## TiSi2O6 with an amorphous structure, reaction Si-O + H2O → Si-OH + H-O of one molecule with one Si-O bond, at one 1.66 Å bond picked for a low transition state, with the attacked Si bonded to 4 O, and the leaving O to 1 Si and 1 Ti at an angle of 142° to the bond, before the molecule comes
r²SCAN+rVV10 results
remark: a learned potential made the glass
Bader charge on Si at the site of attack: 3.25 e
atoms-in-molecules (AIM) net charge of the leaving oxygen: -1.36 e

## polar orthorhombic (Pca21) HfO2 with La on 6.25% of the cation sites and compensating vacancies on 1.56% of the O sites, with the dopants filling adjacent cation planes in turn, normal to the polar phase's b axis, stress-free, Hf30La2O63 cell
DFT-LDA results
remark: not checked against measurements
average high-frequency dielectric constant ε∞: 5.14

## m-HfO2, defect pair of the Cu interstitial and a Sn dopant on a Hf site, charge -1, atom: Cu with 3 O at 1.95 to 2.07 Å, 1 Sn at 2.42 Å and 3 Hf at 2.71 to 2.85 Å, part of the defect
r²SCAN ΔSCF results
remark: such values missed their lab check, which had only other elements
ΔEB(Cu 2p) relative to Cu_Hf (q = -3): 2.35 eV
Cu 2p initial-state CLS vs. Cu_Hf (q = -3): 2.77 eV
final-state contribution to the Cu 2p core-level shift relative to Cu on the Hf site in charge state -3: -0.42 eV

## TiAl (space group P4/mmm), L1_0 phase compressed along [110] with lateral and shear stresses relaxed
DFT (PBEsol) results
compressive Cauchy stress at a compressive strain of 12%: 28.0 GPa